Computed values

WC predicts that SrMg4Sc (F-43m) has a bulk modulus B_0 of 36 GPa.

rVV10 predicts that AlZnCl₄ (P1̄, triclinic) has a bulk modulus B_0 of 11 GPa.

DFT (PBEsol) gives Al₂LiTi₃ (Cmmm, orthorhombic) a bulk modulus B_0 of 97 GPa.

DFT (PBEsol) predicts that W₃V₂Ta₂ (R3̄m, rhombohedral) has a bulk modulus B_0 of 252 GPa.

MACE-MPA-0 (machine-learned potential) gives Sc₂Ge₂S₇ (C2/m, monoclinic) a bulk modulus B_0 of 55 GPa.

SevenNet-0 (machine-learned potential) predicts that TiScS (P4/nmm, tetragonal) has a bulk modulus B_0 of 81 GPa.

SevenNet-l3i5 (machine-learned potential) predicts that In₅N₂PSb₂ (Cm, monoclinic) has a bulk modulus B_0 of 59 GPa.

DFT (PBEsol) predicts that PbZn3Hg2S5Se (Cm) has a bulk modulus B_0 of 53 GPa.

MACE-MPA-0 (machine-learned potential) predicts that MoCu2Ag (P4/mmm) has a bulk modulus B_0 of 147 GPa.

DFT (PBEsol) gives ZnBeTeSe (Cc, monoclinic) a bulk modulus B_0 of 63 GPa.

hybrid DFT (HSE06) predicts that Cu₂YMg₂ (I4/mmm, tetragonal) has a bulk modulus B_0 of 61 GPa.

SevenNet-l3i5 (machine-learned potential) gives HfSnK₂Te₃Se (Pm, monoclinic) a bulk modulus B_0 of 22 GPa.

vdW-DF2 gives AuPS2 (Pm) a bulk modulus B_0 of 24 GPa.

rVV10 predicts that Pt2S2SeTe (P3m1) has a bulk modulus B_0 of 50 GPa.

SevenNet-l3i5 (machine-learned potential) gives PtMoZr₂ (Fm3̄m, cubic) a bulk modulus B_0 of 186 GPa.

DFT (r2SCAN) predicts that TaMg₂O₃ (P3̄m1, trigonal) has a bulk modulus B_0 of 210 GPa.

Stillinger-Weber (force field) predicts that Cd2HgSeTe2 (P3m1) has a bulk modulus B_0 of 46 GPa.

GFN1-xTB (tight binding) gives Cu₂BeI₄ (I4̄2m, tetragonal) a bulk modulus B_0 of 26 GPa.

DFT (PBEsol) gives Cu₂GeS₂Se (Imm2, orthorhombic) a bulk modulus B_0 of 81 GPa.

DFT (PBEsol) predicts that BiIn₂SbSe₄ (P2/m, monoclinic) has a bulk modulus B_0 of 45 GPa.

rVV10 predicts that N₂IBrCl₂ (P1̄, triclinic) has a bulk modulus B_0 of 9 GPa.

PET-OMAD-S (machine-learned potential) predicts that PbScMg₂ (P4/mmm, tetragonal) has a bulk modulus B_0 of 45 GPa.

DFT (PBEsol) gives Cs₂TeN₂ (R3̄m, rhombohedral) a bulk modulus B_0 of 12 GPa.

PET-OMat-S (machine-learned potential) predicts that LaRh2PtB (P4/mmm) has a bulk modulus B_0 of 165 GPa.

Stillinger-Weber (force field) predicts that ZnHg₄S₂Se₃ (Imm2, orthorhombic) has a bulk modulus B_0 of 61 GPa.

PET-OMat-S (machine-learned potential) predicts that GaZn₂Ti₃ (P3̄m1, trigonal) (remark: doubtful: the cell is unstable against strain in DFT) has a bulk modulus B_0 of 113 GPa.

PET-OMat-S (machine-learned potential) predicts that PdMnFe₆B₄ (Amm2, orthorhombic) has a bulk modulus B_0 of 196 GPa.

hybrid DFT (HSE06) gives Sc₂As (P4/nmm, tetragonal) a bulk modulus B_0 of 91 GPa.

PET-OMat-S (machine-learned potential) predicts that W2IrPt (P4/mmm) has a bulk modulus B_0 of 299 GPa.

rVV10 predicts that Mo₂WS₅Se (P3m1, trigonal) has a bulk modulus B_0 of 57 GPa.

DFT (PBEsol) predicts that CoCu₇ (Fm3̄m, cubic) (remark: not the ground state) has a bulk modulus B_0 of 172 GPa.

DFT (PBEsol) predicts that Y₂OS₂ (Ibam, orthorhombic) has a bulk modulus B_0 of 99 GPa.